With HSE06 hybrid DFT, we obtain for Mn atom occupying the B lattice site of a freestanding h-BN single layer (remark: such values missed their lab check) a transition level above valence band (+1/0) of 0.62 eV, a transition level relative to the vacuum level (+1/0) of -5.95 eV, a transition level above valence band (0/-1) of 3.36 eV and a transition level relative to the vacuum level (0/-1) of -3.20 eV.

With DD-r²SCAN, we obtain for the complex formed by a substitutional Bi dopant and a substitutional Bi dopant in germanium (in its lowest form at each charge) (remark: the pair may not be bound) a transition level above valence band (+2/0) of 0.38 eV, a pressure coefficient of the transition level's height above the valence band (+2/0) of -11 meV/GPa and a pressure coefficient of the transition level's depth below the conduction band (+2/0) of 59 meV/GPa.